Simulation summary

Within r2SCAN-L, CoNi3Cu3 [Cm] is found to have a total magnetic moment per atom of 0.48 μB per atom.
The (11-20) surface of ordered PbSe0.4Te0.6 [#166] (6.7 Å film) was studied in r2SCAN+rVV10, where its electron affinity equals 4.33 eV.
Within HSE06, the (0 0 1) surface of In4LaRu [#51] (22.2 Å film) is found to have a work function φ of 3.34 eV.
Within LDA, a neutral bismuth vacancy defect in Bi2Pd3S2 [#199] (28-atom cell, from the pure elements) (remark: doubtful: it includes the strain energy of another functional's geometry) is found to have an E_form of 1.79 eV.
Niobium replacing germanium in kesterite Cu2GeTe4Zn (1 in 4) was studied in rMS-RPBEl (remark: doubtful: it includes the strain energy of another functional's geometry), where its substitution energy equals 0.60 eV.
Within PBEsol, Nb3Ta4 [#166] is found to have a mean density of states in a window of roughly ±0.4 eV centred on E_F of 1.345 states/eV per atom.
Within rev-vdW-DF2, the (1 1 0) surface of PtRh [#141] (9.5 Å film) is found to have a work function φ of 5.27 eV.
Y substituting for La in Ca3LaPd4 [P4/mmm] (1 in 4) was studied in PBEsol, where its mean density of states in a window of roughly ±0.4 eV centred on E_F equals 0.381 states/eV per atom.
Within PBEsol, a neutral selenium vacancy defect (site 4 of 5) in MgSe5Te2Zn6 [#160] (42-atom cell, from the pure elements) is found to have an E_form of 3.46 eV.
A neutral gallium vacancy defect (site 1 of 2) in Al2Ga2InP5 [#8] (30-atom cell, from the pure elements) was studied in MACE-MPA-0 (machine-learned potential), where its E_form equals 2.87 eV.
AgAuPdSn4 [#10] was studied in r2SCAN, where its mean Pd–neighbor distance (8 nearest neighbors) equals 2.804 Å and its mean Ag–neighbor distance (8 nearest neighbors) equals 2.873 Å.
Within PBEsol, a neutral iron antisite on the phosphorus site in Fe3PW2 [#194] (36-atom cell, from the pure elements) is found to have an E_form of 1.54 eV.
Within PBEsol, a neutral germanium vacancy defect (4-fold site) in Ge3La2Rh4Si [#115] (40-atom cell) is found to have a mean density of states in a window of roughly ±0.4 eV centred on E_F of 0.592 states/eV per atom.
The (10-10) surface of AgAl2Au2Mg [#164] (3.9 Å film) was studied in PBEsol (remark: doubtful), where its work function φ equals 4.15 eV.
Within PET-OMat-S (machine-learned potential), the (11-20) surface of 1T-PdSe2 [#164] (5.6 Å film) is found to have a surface energy of 0.57 J m-2.
AgInTe2 [Pmn21] was studied in PBEsol, where its mean density of states in a window of roughly ±0.4 eV centred on E_F equals 0.119 states/eV per atom.
Within AM05, Ag2Cu3Al8 [Cmmm] is found to have a mean density of states in a window of roughly ±0.4 eV centred on E_F of 0.255 states/eV per atom.
An ultrathin sheet of S4Te2W3 [#8] (2 layers) was studied in rev-vdW-DF2 (remark: doubtful), where its E_vac − E_VBM equals 3.52 eV.
Within r2SCAN+D3(BJ)-ATM, the (1 0 0) surface of BaBi2Zn2 [#139] (10.0 Å film) is found to have a theoretical band-gap energy of 0.00 eV.
Within HSE06, HNZr [#216] is found to have a volume per atom of 10.3 Å³/atom.
Within SG4, lanthanum replacing calcium (14-fold site) in Ag2AuCa4In [#166] (1 in 16) is found to have a mean density of states in a window of roughly ±0.4 eV centred on E_F of 0.608 states/eV per atom.
In2SSe3Zn [#1] was studied in r2SCAN+rVV10, where its theoretical largest gap near E_F equals 1.560 eV and its theoretical HOMO-LUMO gap equals 1.560 eV.
Within vdW-DF-cx, the (10-10) surface of Ag3InMg2 [#164] (4.1 Å film) is found to have a mean density of states in a window of roughly ±0.2 eV centred on E_F of 0.345 states/eV per atom.
The (1 1 0) surface of FeNTi3 [#63] (8.6 Å film) was studied in PBEsol, where its work function φ equals 3.10 eV.
Within optB88-vdW, the (1 0 0) surface of Pt4Rh3Ru2 [#12] (5.5 Å film) is found to have a mean density of states in a window of roughly ±0.2 eV centred on E_F of 1.483 states/eV per atom.
The (1 1 0) surface of AgLa5Zn4 [#123] (5.3 Å film) was studied in r2SCAN, where its theoretical band-gap energy equals 0.00 eV.
The (10-10) surface of Sc3FeIn3Ge2 [P-62m] (6.1 Å film) was studied in HSE06 (remark: doubtful), where its work function φ equals 3.82 eV.
YNi2In [P63/mmc] was studied in r2SCAN+rVV10, where its formation energy per atom equals -0.41 eV per atom.
Within r2SCAN, the (1 0 0) surface of Cu3O5Sr2 [#65] (7.8 Å film) is found to have a mean nearest-neighbour distance of 1.996 Å, a z_max − z_min of the slab's atomic positions of 6.158 Å and a separation of the closest pair of atoms of 1.844 Å.
Within PBEsol, the (1 1 0) surface of Au3Hf2Rh [#99] (9.8 Å film) is found to have a mean density of states in a window of roughly ±0.2 eV centred on E_F of 0.463 states/eV per atom.
The (100) surface of Cs2AgF4 [I4/mmm] (11.1 Å film) was studied in optPBE-vdW, where its work function φ equals 5.09 eV.
Within PET-MAD-S 1.6 (machine-learned potential), AgAuSn2Sb2 [Pca21] (remark: doubtful: the cell and its end members may not have kept one structure) is found to have a ΔH_mix relative to AuSnSb (Pbca) and AgSnSb (Pbca) of 23.55 meV/atom.